formula & symmetry & case & functional & volume [Å³/atom] \\
\hline
Ti4ZrN5 & R-3m, No. 166 & - & PET-OMat-S (machine-learned potential) & 10.1 \\
PbSiGe2 & P-4m2, No. 115 & +0.5% (001) biaxial strain & DFT (LDA) & 24.6 \\